Computed values

r2SCAN on r2SCAN+rVV10 geometries run on bare Mo(110), surface Mo atom (bonded to H and 10 Mo, and to C of the adsorbate; level with the adsorbate-free surface's top heavy atom; one of 2 alike) beside intact adsorbed MgCp2, coverage 0.89 per nm² (remark: partly dissociated, with a bond stretched by over 18%) finished: ground-state q_Bader(Mo) = 0.14 e, Mo Bader charge (core-hole state, incl. hole charge) = -0.32 e